Simulation summary

[ωB97M-V//ωB97X-D3(BJ)] gaseous GaMe2Cl, name: chlorodimethylgallium: Ga 4p component of the MO hosting the attached electron after geometry relaxation of the anion = 43 %, Ga 4s component of the MO hosting the attached electron after geometry relaxation of the anion = 21 %, C 2p component of the MO hosting the attached electron after geometry relaxation of the anion = 10 %, Cl 3p component of the MO hosting the attached electron after geometry relaxation of the anion = 6 %, H 1s component of the MO hosting the attached electron after geometry relaxation of the anion = 6 %, excess-electron orbital weight outside the occupied free-atom shells (relaxed anion) = 11 %
[r2SCAN meta-GGA] W substituting for Ga, with F added, near the a-Al2O3/a-InGaZnO4 interface, 6.7 Å into the amorphous InGaZnO4 from interface 1 (remark: one site in one model; shallow levels aren't counted; includes a wider rearrangement of the stack): stable charge q between the valence and conduction band edges of a-InGaZnO4 = 2 e
[r2SCAN on r2SCAN+rVV10 geometries] freestanding (100)-oriented tetragonal Hf0.5Zr0.5O2 (P42/nmc) thin film with a thickness of 8 cation layers, indexed on a 3.6 × 3.6 × 5.2 Å cell, Hf and Zr in alternate planes, with 5 H2O taken up on each face per 37 Å² cell (remark: not checked against measurements): E_rel w.r.t. monoclinic P21/c bulk and H2O(g) at 0 K = -111.5 meV per cation, ΔE_bulk of the parent phase relative to the m-phase (P21/c) = 113.7 meV per cation
[ωB97X-D3(BJ)] gaseous NiHI⁻, doublet, anion of: hydridoiodonickel: Hirshfeld charge on Ni = -0.24 e, Hirshfeld charge on H = -0.24 e, Hirshfeld charge on I = -0.52 e, net Hirshfeld spin population at the Ni site = 1.01, net Hirshfeld spin population at the H site = -0.01, net Hirshfeld spin population at the I site = -0.01
[ωB97X-D3(BJ)] gaseous IrCp(C2H4)⁺, doublet, cation of: (cyclopentadienyl)(ethylene)iridium: Hirshfeld charge on Ir = 0.36 e, q_Hirshfeld(Cp) = 0.48 e, Hirshfeld charge on the C2H4 ligand = 0.16 e, net Hirshfeld spin population at the Ir site = 0.55, Hirshfeld spin population on the Cp ligand = 0.26, Hirshfeld spin population on the ethylene ligand = 0.19
[r2SCAN+rVV10] Ru(0001) with 4.0 F per nm² on its terrace, etch step *RuO2 + *F → RuO2F(g) (the Ru is an adatom, and takes F from the terrace), 1.01 nm² cell (remark: not checked against measurements; a lower path may exist; the open-shell product is less sure; the products lie above the transition state; the saddle covers only part of the step): effective activation energy E_a,eff (largest uphill climb from any state to a later one, desorption included) = 4.73 eV
[HSE06 on r2SCAN geometries] amorphous phase of In-Ga-Zn-O with 4:1:1 cation stoichiometry, O atom (bonded to 2 In and 2 Zn; 3.03 Å from the defect) at an O vacancy (charge 0; the missing O was bonded to 4 In; nearest metals In at 1.7 Å, In at 1.9 Å, In at 2.4 Å, In at 2.7 Å and In at 3.5 Å) (remark: such values missed their lab check; a learned potential made the glass; the sign means little, as η is near 1): ¹⁷O QCC (C_Q) = 3.94 MHz
[r2SCAN-D4//ωB97X-D3(BJ)] gas-phase dissociative ionization e⁻ + MoO2Cl2(OMe2) → MoO2Cl(OMe2) + Cl⁺ + 2 e⁻ (remark: not checked against measurements): thermochemical threshold E_th(0 K) = 16.78 eV
[RPBE//r2SCAN+rVV10] otherwise H-covered Si(001)-2×1 with unrebonded SB steps, reaction B2H6(g) → BH3* + BH3(g) (dissociative adsorption) at two neighbouring atoms of a step's edge (bare Si and bare Si), 4.73 nm² cell (remark: r2SCAN+rVV10 missed its lab check on barriers; a spin crossing wasn't calculated; no saddle was found): activation energy from the adsorbed state = 0.96 eV, maximum uphill energy along the full pathway through desorption, from any state to any later one = 1.12 eV
[a collision-limit estimate on ωB97M(2)//PBE0-D3(BJ) with Lindemann falloff] the gas-phase reaction Si(CH3)3(OC(CF3)(CHC(CF3)(O))) → Si(CH3)2(OC(CF3)(CHC(CF3)(O))) + CH3 (remark: not checked against measurements): log k upper limit (base 10, k in s⁻¹) at 300 °C and 100 Pa N2 = 3.0
[GGA-PBEsol] wurtzite AlN with Nd on 4.17% of the cation sites, stress-free, one quasi-random Al46Nd2N48 cell, single domain (remark: the same calculation in r2SCAN+rVV10 missed its lab check): piezoelectric strain constant d33 = 6.7 pm/V, piezoelectric strain constant d31 = -2.8 pm/V, piezoelectric strain constant d15 = -4.0 pm/V, effective piezoelectric coefficient d33,f of a clamped film along c = 4.85 pm/V
[rev-vdW-DF2//r2SCAN+rVV10] otherwise H-terminated Si(001)-(2×1), reaction Cl* + H* → HCl(g) (recombinative desorption) at neighbouring atoms of two dimers in one row (Ge-Cl and Ge-H), 2.36 nm² cell (remark: not checked against measurements): reaction energy with products at infinite separation = 2.24 eV
[HSE06 hybrid DFT] 2H-MoSe2, point defect P_i (remark: a lower state may be missing; a further charge may be stable; this method missed its lab check): most positive stable charge state = 0.00 e, lower limit of the stable charge states = -1 e
[HSE06 hybrid DFT] monoclinic HfO2, V_Hf-V_O complex, charge -1, spin 1/2, on the O site with 3 Hf at a mean 2.08 Å, about C1 symmetry, nucleus: O with 4 Hf at 2.14 to 2.26 Å, 2.74 Å from the atom with the most spin (remark: this charge is never the stable one): ¹⁷O HFC principal value A_ii (lowest in magnitude) = -2.28 MHz, ¹⁷O principal hyperfine coupling constant (middle by magnitude) = -2.31 MHz, ¹⁷O HFC principal value A_ii (greatest in magnitude) = -12.8 MHz, A_iso^core(¹⁷O) = 2.59 MHz
[ωB97M-V//ωB97X-D3(BJ)] the gas-phase dissociation InCl2(dmae)⁻ → InCl2 + dmae⁻, dmae: 2-dimethylaminoethoxo (remark: not checked against measurements): energy change on dissociation at 0 K = 3.51 eV
[ωB97M-V/SMD//B3LYP-D4] the first transition state in the aqueous cleavage of the Si-F bond of Si(SiH3)3-F (a cluster model of silicon after a halogen's etch) by water (helped by NH3), 3 further explicit waters, etchant at 1 mol/L, associative path; at this point: Si-O forms and H transfer: Wiberg bond index of the Si–F bond to the leaving group = 0.44, net atomic charge of the silicon centre from intrinsic atomic orbitals = 0.56 e, IAO atomic charge on the departing F atom = -0.67 e, forming-bond Si–O Wiberg index = 0.30